Formula, Space group, Method, Energy of formation [eV per atom], measured
HfNiC, P-62m, r²SCAN, -0.36, -
Ag5S2F, Cm, r²SCAN, -0.35, -
scheelite LiEuF4, -, r²SCAN, -3.72, -
NaCuUSe4, P21/m, r²SCAN, -1.03, -
La12Ni6Ge, Im-3, r²SCAN, -0.29, -
GeO (germanium monoxide), P212121, r²SCAN, -1.17, "GeO (phase not stated): formation enthalpy = -261.9 kJ/mol (298.15 K, brown form)"
Na2PaTe3, C2/m, r2SCAN+rVV10, -1.16, -
La2PtIn8, P4/mmm, r²SCAN, -0.61, -
Cs3Cr2I9, P63/mmc, r2SCAN+U+rVV10, -1.12, -
Sc6MgRh5, Immm, r²SCAN, -0.87, -
La2Pt4Zn3Ge, P-4m2, r²SCAN, -0.91, -
Ni3PdPt12, P4/mmm, r²SCAN, -0.07, -
VZn, Cmme, r²SCAN, -0.07, -
SrAu6In2Al2, C2/m, r²SCAN, -0.45, -
CaLaAgTe3, P21/m, r2SCAN+rVV10, -1.44, -
CaMnB2O5, P21/c, r2SCAN+U, -2.79, -
Sr8P5Cl, I-4, r2SCAN+rVV10, -1.50, -
Ba2RhTeO6, R-3m, r²SCAN, -1.92, -
La6Ge2Si, Immm, r²SCAN, -0.62, -
Na2TlAg3Cl6, C2/m, r2SCAN+rVV10, -1.22, -
C7H6BrCl, Pna21, r2SCAN+rVV10, -0.06, -
CoSbF5, C2/c, r2SCAN+U, -2.37, -
AcCm3N4, Amm2, r²SCAN, -1.45, -
SmGaSb2, C2221, r2SCAN+rVV10, -0.77, -
BiHgTeI, P3m1, r2SCAN+rVV10, -0.20, -
Ba2Te2S5, P-1, r2SCAN+rVV10, -1.10, -
Ba6PtP, C2/m, r2SCAN+rVV10, -0.59, -
Cs2KTbF6, I4/m, r²SCAN, -3.60, -
AgCu2TaSe4, P-42m, r2SCAN+rVV10, -0.53, -
BaNi3Zn2, P6/mmm, r²SCAN, -0.11, -
MnRh6Ga5, Cmmm, r²SCAN, -0.74, -
La2Ni3InSn4, P-4m2, r²SCAN, -0.54, -